## α-cristobalite SiO2(101) with 4.9 F per nm², ligand transfer F* + AlH(CH3)2 → H* + AlF(CH3)2, which hands H to a top Si atom (originally bonded to 3 O and 1 F), 1.63 nm² cell
r2SCAN+rVV10 results
remark: this method missed its lab check on barriers; a higher saddle may lie on the way
activation energy from the adsorbed state: 0.18 eV
TS energy relative to separated reactants: -0.35 eV
reverse activation energy from the adsorbed products: 0.76 eV
overall barrier including desorption (largest rise from any state to a later one): 0.61 eV

## bare β-Si₃N₄(0001) surface, reaction WF5* → WF4* + F* (further dissociation; following WF6 → WF5* + F*; the grafted W is bonded to three N of the surface), surface cell area 1.50 nm²
RPBE//r2SCAN+rVV10 results
remark: not checked against measurements; the starting surface has a lower form
forward reaction barrier, E_a,fwd: 0.69 eV
reverse barrier height E_b,rev: 2.57 eV